Calculated properties

Within DFT-PBEsol, CeO4Th (space group #123) is found to have an energy of formation of -3.72 eV/atom. Mn3Ge (space group I4mm) was studied in DFT-r2SCAN, where its energy of formation equals -0.13 eV/atom. NaZnGe (space group P4/nmm) was studied in DFT-r2SCAN, where its energy of formation equals -0.13 eV/atom. Pt14Te13 (space group #146) was studied in r2SCAN+rVV10, where its energy of formation equals -0.29 eV/atom. Within r2SCAN+rVV10, InN4NbZn2 (space group #6) is found to have an energy of formation of -0.41 eV/atom. Within DFT-r2SCAN, CsLi2TaSi4O12 (space group C2) is found to have an energy of formation of -2.92 eV/atom. CsS3Sc2 (space group #164) was studied in r2SCAN+rVV10, where its energy of formation equals -2.06 eV/atom. Within HSE06+D3, InSBr (space group R3m) is found to have an energy of formation of -0.76 eV/atom.